First-principles data

Task: estimate the r²SCAN+D4 result for (SBr<sub>2</sub>)(POBr<sub>3</sub>) (space group P2<sub>1</sub>/m).
Answer: enthalpy of formation -0.5 eV/atom

Task: estimate the r2SCAN result for cubic double perovskite Ba<sub>2</sub>CaOsO<sub>6</sub>.
Answer: decomposition energy per O<sub>2</sub> released 5.27 eV per molecule and relative mass loss Δm/m<sub>0</sub> for the first O<sub>2</sub> release step 8.0 %

Q: What does r2SCAN give for CsCl-type RbBr?
A: The ε<sub>elec</sub> from r2SCAN is 2.79.
Experiment gives RbBr (phase not stated) an electronic permittivity of 2.34 (4 K).

Task: estimate the r2SCAN result for BaLa<sub>2</sub>U<sub>2</sub>O<sub>10</sub> (space group R-3m).
Answer: cell volume per atom 15 Å³/atom

Q: What does the RPA on the volume (on PBEsol's orbitals) give for Mg(BF<sub>4</sub>)Br (space group C2/c)?
A: The volume in the random-phase approximation is 15.25 Å³/atom.

Q: What does r²SCAN+D4 give for Ge<sub>2</sub>ClF<sub>7</sub> (space group Cm)?
A: The magnetic moment per atom is 0.0 μB per atom.

Q: What does PBE give for double perovskite Sr<sub>2</sub>HoRuO<sub>6</sub> (remark: 4f levels left out)?
A: The calculated band gap is 0.4 eV.

Task: estimate the HSE06 result for La<sub>4</sub>O<sub>4</sub>(SO<sub>4</sub>)S (space group C2).
Answer: calculated band gap 4.2 eV

Task: estimate the r2SCAN result for KSrRuO<sub>4</sub> (space group Cmcm).
Answer: enthalpy of formation -1.9 eV/atom

Q: What does r²SCANh give for Sr<sub>3</sub>TeO<sub>4</sub>I<sub>2</sub> (space group Amm2)?
A: The cell volume per atom is 23 Å³/atom.

Q: What does r2SCAN give for Na<sub>4</sub>LiCoS<sub>4</sub> (space group I222)?
A: The mass density is 2.34 g/cm^3, the energy relative to competing phases is 42 meV atom⁻¹ and the energy of cohesion is 3.34 eV/atom.

Task: estimate the r2SCAN result for LiCo(CN2)2 (space group P-3m1) (no spin).
Answer: calculated min. direct gap 2.00 eV

Q: What does r²SCAN+rVV10 give for bytízite (Cu<sub>3</sub>SbSe<sub>3</sub>)?
A: The mass density is 6.42 g/cm^3, the energy relative to competing phases is 34 meV atom⁻¹ and the energy of cohesion is 3.50 eV/atom.

Q: What does r²SCAN+rVV10 give for CsTl4I5 (space group R-3m)?
A: The mass density is 6.79 g/cm^3, the energy relative to competing phases is 18 meV atom⁻¹ and the energy of cohesion is 2.67 eV/atom.

Task: estimate the PBE result for NaEuAu<sub>2</sub> (space group Cmcm).
Answer: mass density 9.32 g/cm^3, energy relative to competing phases 51 meV atom⁻¹, energy of cohesion 2.83 eV/atom and total DOS at the Fermi energy 0.61 per eV per atom

Q: What does r2SCAN give for Cs<sub>2</sub>PtAs<sub>2</sub> (space group Cmcm)?
A: The cell volume per atom is 36 Å³/atom.

Q: What does PBE give for NiB<sub>2</sub>S<sub>2</sub> (space group P-3m1)?
A: The modulus of elasticity in shear is 75 GPa and the elastic modulus is 190 GPa.

Task: estimate the optB86b-vdW result for Th<sub>2</sub>N<sub>2</sub>Te (space group I4/mmm).
Answer: magnetic moment per atom 0.0 μB per atom

Task: estimate the PBE result for Cu<sub>4</sub>O<sub>3</sub> (space group I4<sub>1</sub>/amd).
Answer: modulus of elasticity in shear 21 GPa and elastic modulus 59 GPa

Q: What does r2SCAN give for GdO (space group Fm-3m)?
A: The mass density is 9.94 g/cm^3, the energy relative to competing phases is 139 meV atom⁻¹, the energy of cohesion is 6.39 eV/atom and the total DOS at the Fermi energy is 0.37 per eV per atom.

Q: What does r2SCAN give for LiMnIrH6 (space group F-43m)?
A: The enthalpy of formation is -0.3 eV/atom.

Q: What does GW (G0W0@r²SCAN) give for SrBPO5 (space group P3121)?
A: The calculated band gap is 9.0 eV.

Q: What does r2SCAN give for BeV<sub>2</sub>O<sub>6</sub> (space group I4/mmm)?
A: The magnetic moment per atom is 0.0 μB per atom.

Task: estimate the r²SCAN+rVV10 result for Ag<sub>2</sub>ZrSe<sub>3</sub> (space group C2/m).
Answer: cell volume per atom 22 Å³/atom

Q: What does RPBE give for BaMnON (space group P4/nmm) (compare: mixture)?
A: The RPBE equilibrium volume is 15.62 Å³/atom, the ΔE<sub>f</sub> (RPBE) is -1.233 eV/atom and the maximum local magnetic moment (RPBE) is 3.07 μ_B.

Task: estimate the PBE result for Ca<sub>2</sub>SnO<sub>4</sub> (space group Pbam).
Answer: magnetic moment per atom 0.0 μB per atom

Task: estimate the r2SCAN result for K<sub>3</sub>CoAs<sub>2</sub> (space group Ibam) (no spin).
Answer: enthalpy of formation -0.3 eV/atom

Q: What does r2SCAN give for Gd<sub>2</sub>OsIr<sub>3</sub> (space group R-3m)?
A: The magnetic moment per atom is 2.2 μB per atom.

Task: estimate the r²SCAN+U result for Ag<sub>5</sub>NiCl<sub>12</sub> (space group P-1).
Answer: magnetic moment per atom 0.0 μB per atom

Task: estimate the r2SCAN result for Sm₂Mg₅Ni₂Cd (space group P4/m).
Answer: cell volume per atom 21 Å³/atom

Task: estimate the r²SCAN+rVV10 result for As<sub>4</sub>Te<sub>3</sub> (space group R-3m).
Answer: mass density 6.63 g/cm^3, energy of cohesion 2.70 eV/atom and total DOS at the Fermi energy 0.41 per eV per atom

Task: estimate the r²SCAN+U result for PdCrO<sub>2</sub> delafossite.
Answer: magnetic moment per atom 0.0 μB per atom